Relaxed structures from a DFT study of these cases:
- Ru in place of one Ti atom 0.4 Å below the Si/Ti-terminated TiSi(210) surface; axes b < c < a
- Ru in place of one Ti atom 0.8 Å below the Si/Ti-terminated TiSi(210) surface; axes b < c < a
- Ru in place of one Ti atom 3.1 Å below the Si/Ti-terminated TiSi(210) surface; axes b < c < a
- Ru in place of one Ti atom 5.1 Å below the Si/Ti-terminated TiSi(210) surface; axes b < c < a

They can include metastable forms, forms that only their symmetry keeps from distorting, and reference structures, such as a clean host or a free molecule. Many lattices were held, and may come from another functional. Learned potentials proposed many of the starting structures, and made any amorphous part.

A slab (1 Ru, 40 Si and 39 Ti atoms), relaxed in rev-vdW-DF2 with the first 24 atoms held:
80
Lattice="10.9641 0 0 -4.5495 8.8918 0 0 0 24" pbc="T T F"
Si 2.249 3.132 5.5
Si 7.063 4.437 5.5
Si -0.026 7.578 5.5
Si 4.788 8.883 5.5
Ti 0.701 1.08 5.642
Ti 4.493 4.382 5.642
Ti -1.574 5.526 5.642
Ti 2.218 8.828 5.642
Ti 3.853 1.25 6.136
Ti 8.75 2.393 6.136
Ti 1.578 5.696 6.136
Ti 6.475 6.839 6.136
Si 6.18 2.338 6.278
Si 0.03 3.644 6.278
Si 3.905 6.785 6.278
Si -2.245 8.089 6.278
Si -0.157 1.901 7.926
Si 4.657 3.206 7.926
Si -2.432 6.347 7.926
Si 2.382 7.652 7.926
Ti 2.087 3.151 8.068
Ti 6.984 4.295 8.068
Ti -0.188 7.597 8.068
Ti 4.709 8.741 8.068
Ti 1.446 0.03 8.576
Ti 6.353 1.153 8.577
Ti -0.829 4.479 8.581
Ti 4.078 5.599 8.577
Si 3.775 1.113 8.701
Si 8.593 2.411 8.701
Si 1.498 5.559 8.703
Si 6.318 6.853 8.7
Si 8.411 0.679 10.366
Si 2.26 1.977 10.357
Si 6.135 5.126 10.37
Si -0.011 6.427 10.375
Ti -0.313 1.923 10.49
Ti 4.583 3.069 10.498
Ti -2.586 6.364 10.494
Ti 2.313 7.512 10.491
Ti 7.756 3.246 10.986
Ti 1.685 4.387 10.983
Ti 5.474 7.688 10.975
Ti -0.595 8.841 10.986
Si 6.202 1.2 11.142
Si -0.883 4.325 11.147
Si 3.924 5.644 11.147
Si -3.162 8.769 11.14
Si -0.14 0.77 12.747
Si 3.751 3.888 12.762
Si -2.409 5.216 12.766
Si 1.5 8.327 12.758
Ti 8.25 0.724 12.961
Ti 2.194 1.825 12.958
Ti 5.974 5.165 12.97
Ti -0.073 6.273 12.978
Ti 5.348 2.021 13.425
Ti -0.726 3.153 13.441
Ti -2.986 7.619 13.431
Ti 3.073 6.445 13.456
Si 5.376 7.607 13.545
Si -0.685 8.774 13.519
Si 7.638 3.159 13.56
Si 1.548 4.338 13.555
Ti -0.178 0.654 15.25
Ti 3.627 3.934 15.27
Ti -2.439 5.115 15.283
Ti 1.377 8.37 15.27
Ru 2.955 0.809 15.431
Si -0.906 7.197 15.443
Si 1.379 2.709 15.464
Si 6.197 3.929 15.467
Si 3.95 8.383 15.458
Ti 7.863 1.91 15.705
Ti 0.709 5.279 15.71
Ti 5.673 6.401 15.708
Si 5.133 1.801 16.067
Si -0.882 3.173 16.106
Si 3.021 6.303 16.119
Si -3.127 7.711 16.087

A slab (1 Ru, 40 Si and 39 Ti atoms), relaxed in rev-vdW-DF2 with the first 24 atoms held:
80
Lattice="10.9641 0 0 -4.5495 8.8918 0 0 0 24" pbc="T T F"
Si 2.249 3.132 5.5
Si 7.063 4.437 5.5
Si -0.026 7.578 5.5
Si 4.788 8.883 5.5
Ti 0.701 1.08 5.642
Ti 4.493 4.382 5.642
Ti -1.574 5.526 5.642
Ti 2.218 8.828 5.642
Ti 3.853 1.25 6.136
Ti 8.75 2.393 6.136
Ti 1.578 5.696 6.136
Ti 6.475 6.839 6.136
Si 6.18 2.338 6.278
Si 0.03 3.644 6.278
Si 3.905 6.785 6.278
Si -2.245 8.089 6.278
Si -0.157 1.901 7.926
Si 4.657 3.206 7.926
Si -2.432 6.347 7.926
Si 2.382 7.652 7.926
Ti 2.087 3.151 8.068
Ti 6.984 4.295 8.068
Ti -0.188 7.597 8.068
Ti 4.709 8.741 8.068
Ti 1.44 0.028 8.576
Ti 6.347 1.152 8.569
Ti -0.833 4.476 8.578
Ti 4.076 5.595 8.568
Si 3.768 1.112 8.695
Si 8.591 2.406 8.696
Si 1.495 5.558 8.696
Si 6.315 6.851 8.698
Si 8.41 0.677 10.366
Si 2.264 1.975 10.368
Si 6.138 5.122 10.367
Si -0.011 6.42 10.373
Ti -0.315 1.921 10.494
Ti 4.587 3.065 10.496
Ti -2.586 6.368 10.493
Ti 2.314 7.507 10.494
Ti 7.749 3.24 10.97
Ti 1.683 4.384 10.978
Ti 5.476 7.689 10.972
Ti -0.601 8.831 10.967
Si 6.196 1.19 11.129
Si -0.891 4.324 11.148
Si 3.925 5.636 11.137
Si -3.167 8.768 11.143
Si 3.745 3.887 12.749
Si 1.452 8.331 12.741
Si -0.147 0.773 12.763
Si -2.431 5.214 12.765
Ti 8.223 0.71 12.965
Ti 2.19 1.82 12.956
Ti 5.951 5.166 12.953
Ti -0.091 6.262 12.969
Ti 5.327 1.973 13.42
Ti -0.741 3.167 13.444
Ti 3.047 6.472 13.4
Ti -3.034 7.599 13.442
Si 7.612 3.149 13.542
Si 1.532 4.351 13.53
Si 5.344 7.602 13.538
Si -0.755 8.776 13.536
Ru 3.564 3.889 15.088
Ti -0.207 0.635 15.274
Ti -2.497 5.063 15.281
Ti 1.303 8.335 15.25
Si 1.334 2.755 15.405
Si 6.122 3.897 15.378
Si 3.9 8.351 15.441
Si -0.991 7.159 15.459
Ti 2.927 0.808 15.671
Ti 7.828 1.905 15.693
Ti 0.652 5.281 15.677
Ti 5.593 6.355 15.673
Si 3.013 6.174 16.041
Si 5.206 1.837 16.076
Si -0.931 3.176 16.104
Si -3.22 7.632 16.131

A slab (1 Ru, 40 Si and 39 Ti atoms), relaxed in rev-vdW-DF2 with the first 24 atoms held:
80
Lattice="10.9641 0 0 -4.5495 8.8918 0 0 0 24" pbc="T T F"
Si 2.249 3.132 5.5
Si 7.063 4.437 5.5
Si -0.026 7.578 5.5
Si 4.788 8.883 5.5
Ti 0.701 1.08 5.642
Ti 4.493 4.382 5.642
Ti -1.574 5.526 5.642
Ti 2.218 8.828 5.642
Ti 3.853 1.25 6.136
Ti 8.75 2.393 6.136
Ti 1.578 5.696 6.136
Ti 6.475 6.839 6.136
Si 6.18 2.338 6.278
Si 0.03 3.644 6.278
Si 3.905 6.785 6.278
Si -2.245 8.089 6.278
Si -0.157 1.901 7.926
Si 4.657 3.206 7.926
Si -2.432 6.347 7.926
Si 2.382 7.652 7.926
Ti 2.087 3.151 8.068
Ti 6.984 4.295 8.068
Ti -0.188 7.597 8.068
Ti 4.709 8.741 8.068
Ti 1.444 0.031 8.572
Ti 6.358 1.149 8.591
Ti -0.839 4.472 8.574
Ti 4.067 5.595 8.572
Si 3.773 1.113 8.694
Si 8.594 2.398 8.702
Si 1.487 5.557 8.694
Si 6.311 6.853 8.688
Si 8.428 0.698 10.431
Si 2.265 1.972 10.369
Si 6.117 5.124 10.359
Si -0.024 6.42 10.367
Ti -0.288 1.952 10.455
Ti 4.574 3.066 10.492
Ti -2.605 6.371 10.495
Ti 2.31 7.517 10.494
Ti 7.738 3.249 10.959
Ti 1.659 4.382 10.966
Ti 5.458 7.675 10.955
Ti -0.588 8.835 10.967
Si -0.909 4.323 11.137
Si 3.896 5.631 11.138
Si -3.19 8.782 11.138
Si 6.183 1.203 11.15
Si -0.257 0.771 12.709
Si 3.702 3.861 12.747
Si -2.464 5.206 12.756
Si 1.433 8.329 12.755
Ru 8.137 0.639 12.991
Ti 2.135 1.796 12.959
Ti 5.92 5.146 12.955
Ti -0.113 6.243 12.961
Ti 5.286 1.986 13.449
Ti -0.771 3.166 13.436
Ti 3.004 6.419 13.431
Ti -3.099 7.608 13.428
Si 7.604 3.089 13.503
Si 1.504 4.322 13.544
Si 5.276 7.605 13.515
Si -0.784 8.77 13.531
Ti -0.258 0.622 15.234
Ti 3.575 3.896 15.259
Ti -2.506 5.043 15.253
Ti 1.29 8.344 15.256
Si 1.278 2.711 15.444
Si 6.158 3.897 15.438
Si -1.002 7.157 15.428
Si 3.867 8.351 15.474
Ti 5.555 6.351 15.624
Ti 2.911 0.81 15.677
Ti 7.827 1.892 15.666
Ti 0.625 5.255 15.687
Si 5.218 1.816 16.11
Si -0.972 3.155 16.101
Si 2.933 6.261 16.096
Si -3.246 7.627 16.09

A slab (1 Ru, 40 Si and 39 Ti atoms), relaxed in rev-vdW-DF2 with the first 24 atoms held:
80
Lattice="10.9641 0 0 -4.5495 8.8918 0 0 0 24" pbc="T T F"
Si 2.249 3.132 5.5
Si 7.063 4.437 5.5
Si -0.026 7.578 5.5
Si 4.788 8.883 5.5
Ti 0.701 1.08 5.642
Ti 4.493 4.382 5.642
Ti -1.574 5.526 5.642
Ti 2.218 8.828 5.642
Ti 3.853 1.25 6.136
Ti 8.75 2.393 6.136
Ti 1.578 5.696 6.136
Ti 6.475 6.839 6.136
Si 6.18 2.338 6.278
Si 0.03 3.644 6.278
Si 3.905 6.785 6.278
Si -2.245 8.089 6.278
Si -0.157 1.901 7.926
Si 4.657 3.206 7.926
Si -2.432 6.347 7.926
Si 2.382 7.652 7.926
Ti 2.087 3.151 8.068
Ti 6.984 4.295 8.068
Ti -0.188 7.597 8.068
Ti 4.709 8.741 8.068
Ti 1.447 0.037 8.559
Ti 6.362 1.142 8.578
Ti -0.842 4.467 8.579
Ti 4.068 5.602 8.585
Si 3.775 1.113 8.698
Si 8.59 2.387 8.709
Si 1.486 5.553 8.689
Si 6.33 6.864 8.726
Si 8.448 0.61 10.387
Si 2.266 1.965 10.365
Si 6.142 5.115 10.371
Si -0.02 6.408 10.363
Ti -0.308 1.919 10.478
Ti 4.588 3.08 10.492
Ti -2.575 6.341 10.488
Ti 2.283 7.494 10.488
Ti 7.753 3.217 10.973
Ti 1.69 4.382 10.964
Ru 5.511 7.675 10.969
Ti -0.6 8.813 10.963
Si 6.2 1.177 11.135
Si -0.884 4.307 11.142
Si -3.188 8.75 11.114
Si 3.946 5.671 11.174
Si -0.169 0.743 12.73
Si 3.721 3.857 12.752
Si -2.428 5.178 12.755
Si 1.453 8.291 12.753
Ti 8.205 0.681 12.961
Ti 2.157 1.762 12.952
Ti 5.944 5.115 12.972
Ti -0.1 6.229 12.959
Ti 5.312 1.966 13.428
Ti -0.764 3.116 13.423
Ti -3.051 7.553 13.411
Si 7.61 3.121 13.542
Si 1.516 4.295 13.534
Ti 3.004 6.401 13.463
Si 5.297 7.568 13.48
Si -0.758 8.747 13.53
Ti -0.227 0.582 15.221
Ti 3.583 3.867 15.262
Ti -2.495 5.041 15.261
Ti 1.305 8.317 15.262
Si 1.295 2.678 15.434
Si -0.973 7.128 15.442
Si 3.892 8.318 15.423
Si 6.173 3.874 15.458
Ti 5.583 6.311 15.617
Ti 2.931 0.781 15.675
Ti 7.86 1.857 15.672
Ti 0.657 5.222 15.684
Si 5.231 1.788 16.1
Si -0.944 3.139 16.092
Si 2.958 6.235 16.11
Si -3.222 7.589 16.07
